Calculations on MoPt3 (space group P63/mmc) with vdW-DF-cx yield a density of states within about 0.2 eV of the Fermi level of 0.720 states/eV per atom.
Calculations on cubic TiRuRhAl (space group F-43m) ((110)-plane biaxial strain: -1.2%) with GGA-PBEsol yield a density of states within about 0.2 eV of the Fermi level of 0.064 states/eV per atom, an energy relative to the unstrained cell of 5.620 meV/atom and a mean in-plane stress, positive in tension of -5.576 GPa.
Calculations on tetragonal NbSiSe (space group P4/nmm) with SOGGA yield a density of states within about 0.2 eV of the Fermi level of 0.450 states/eV per atom.
Calculations on monoclinic BaPbAs (space group P21/m) (using the BaSbAs cell parameters) with AM05 (remark: doubtful) yield a density of states within about 0.2 eV of the Fermi level of 0.618 states/eV per atom.
Calculations on orthorhombic Pb5Ge2Sn3 (space group Imm2) ((010)-plane biaxial strain: +1%) with GGA-PBEsol yield a density of states within about 0.2 eV of the Fermi level of 0.225 states/eV per atom, an energy relative to the unstrained cell of 1.260 meV/atom and a mean in-plane stress, positive in tension of 0.584 GPa.
With GGA-PBEsol, we obtain for Zr2Pt7 (space group C2/m) a density of states within about 0.2 eV of the Fermi level of 0.627 states/eV per atom.
Calculations on tetragonal AlTa4W5 (space group P4/mmm) with r²SCAN yield a density of states within about 0.2 eV of the Fermi level of 0.697 states/eV per atom.
Calculations on tetragonal Nb8Ag (space group I4/mmm) with DFT-LDA yield a density of states within about 0.2 eV of the Fermi level of 0.991 states/eV per atom.
Calculations on tetragonal HfZrPt2Pd4 (space group P4/mmm) ((110)-plane biaxial strain: +0.8%) with GGA-PBEsol (remark: doubtful: the average over energy may be far from the value at the Fermi level itself, and can even change the other way) yield a density of states within about 0.2 eV of the Fermi level of 0.255 states/eV per atom.
With r²SCAN, we obtain for cubic VCrFe4 (space group F-43m) (remark: doubtful) a density of states within about 0.2 eV of the Fermi level of 0.335 states/eV per atom, a spin polarisation near the Fermi level of 31.75 %, a shear modulus (Hill average) of 94.70 GPa, a Young's modulus (Hill average) of 233.5 GPa, an elastic constant C11 of 264.0 GPa and an elastic constant C12 of 86.36 GPa.
Calculations on tetragonal Ti4O5 (space group I4/m) ((001)-plane biaxial strain: -2%) with GFN1-xTB (tight binding) yield a density of states within about 0.2 eV of the Fermi level of 2.216 states/eV per atom, an energy relative to the unstrained cell of 3.066 meV/atom and a mean in-plane stress, positive in tension of 0.310 GPa.
With r²SCAN, we obtain for tetragonal Ti7Sn (space group I4/mmm) (using the V7Sn cell parameters) a density of states within about 0.2 eV of the Fermi level of 1.025 states/eV per atom, a shear modulus (Hill average) of 30.81 GPa, a Young's modulus (Hill average) of 87.36 GPa, an elastic constant C11 of 268.2 GPa, an elastic constant C12 of 142.8 GPa and an elastic constant C13 of 230.4 GPa.